Simulation summary

film of SiO2(100) (P4_12_12) on In4Se3(010) (Pnnm) by r²SCAN+rVV10 with HSE06 band edges → VBM of SiO2 relative to In4Se3 -3.53 eV, CBM of SiO2 relative to In4Se3 3.40 eV